| Crystal | Space group | System | Functional | Remark | Energy of formation [eV] |
|---|---|---|---|---|---|
| Zr₄C₂SbS | P6̄m2 | neutral Zr vacancy (site 2 of 2), relative to the pure elements, supercell of 32 atoms | r2SCAN meta-GGA | - | 4.08 |
| InGaAsSb | Cm | neutral antisite In on the Sb sublattice (next to 2 Ga and 2 In), relative to the pure elements, supercell of 36 atoms | GAM | doubtful: it includes the strain energy of another functional's geometry | 1.56 |